a-SiO2 (4.1 OH/nm²), reaction O-[C10H23Si]* + MoCl5 → O-MoCl4* + [C10H23Si]Cl at a full inhibitor layer of (dimethylamino)dimethyl(octyl)silane (bound by SiMe2(nOct)(NMe2) + H* → SiC10H23* + C2H7N; 2.8 per nm²), less one molecule per cell,, 1.45 nm² cell
functional: r2SCAN+rVV10
remark: one patch of a glass that a learned potential made; the reference layer relaxed to a lower form; the slab has a lower form
Bader net atomic charge of the reacting O at the saddle point: -1.56 e
Bader net atomic charge of the reacting Si at the saddle point: 2.90 e
Bader net atomic charge of the reacting Mo at the saddle point: 2.16 e
Bader net atomic charge of the reacting Cl at the saddle point: -0.53 e